DFT results

According to DFT (r2SCAN), tetragonal YMg<sub>2</sub>Rh<sub>2</sub> [P4/mbm] has an Y-4d N(E<sub>F</sub>) per eV per Y atom of 0.46 and a Rh-4d N(E<sub>F</sub>) per eV per Rh atom of 0.21.